{"formula": "diamond cubic Si", "sg": "Fd-3m", "case": "Mn on Si's site, charge 0, spin 3/2, about C3v symmetry, nucleus: Mn with 4 Si at 2.42 to 2.48 Å, part of the defect and with the most spin", "xc": "r2SCAN on HSE06 geometries", "remark": "not checked against measurements; may be spin-contaminated; rough, as it's sensitive to the k-mesh", "C_Q(⁵⁵Mn) [MHz]": -68.3}
{"formula": "monoclinic hafnium(IV) oxide", "case": "hafnium-site manganese, charge +1, spin 2, about C1 symmetry, nucleus: Mn with 6 O at 1.84 to 2.07 Å, part of the defect and with the most spin", "xc": "DD-PBE0 on HSE06 geometries", "remark": "not checked against measurements; the ground state is unsure", "C_Q(⁵⁵Mn) [MHz]": 11.0}